First-principles data

crystal; space group; case; method; remark; result; measured
Ni4CuAu; P-3m1; 1 + 1 superlattice; r²SCAN; doubtful: it includes the strain energy of another functional's geometry; E_form 0.19 eV per atom; -
cubic perovskite YAlO3; Pm-3m; -; rSCAN; -; electron effective mass m* 0.47 m₀; -
MgMnMo2O8; P2; 1 + 1 superlattice; PBEsol; -; "hole conductivity effective mass (directional harmonic mean) 0.910 m₀; maximum site-projected spin moment 4.111 μB"; -
monoclinic RhCoLa2Sr2; C2/m, monoclinic; 2/2 superlattice; BEEF-vdW; -; E_form -0.24 eV per atom; -
B2 FeCo; -; -; PBEsol+SOC; -; net spin moment 2.24 μB/atom; saturation moment per atom 2.35 μB (CsCl type (B2), atomically ordered)
GaInSSe2; -; 2D sheet, bilayer, 180° twist, Se on top of Ga; LDA; doubtful: the k-mesh, or the interpolation on it, may be too coarse; electron work function 4.51 eV; -
triclinic Co2Ti4ScY; P-1, triclinic; 2/2 superlattice; MACE-MPA-0 (machine-learned potential); -; "arithmetic mean of the Voigt and Reuss shear moduli 30.79 GPa; VRH Young's modulus 82.28 GPa; isotropic Poisson ratio (VRH) 0.336; longitudinal sound speed in the polycrystalline material 4.885 km s⁻¹; transverse wave speed cT in a polycrystalline solid 2.427 km s⁻¹; ΘD (elastic) 311.7 K"; -
CaLaTeSe; P4/mmm; 3 + 3 superlattice; PBEsol; -; average volume per atom 29.3 A^3/atom; -